First-principles data

Task: estimate the vdW-DF2 result for AuCu2SbSe4 (I-42m) (remark: doubtful: the cell and its end members may not have kept one structure).
Answer: ΔE_mix vs. I-42m Cu3SbSe4 and I-42m Au3SbSe4 4.249 meV per atom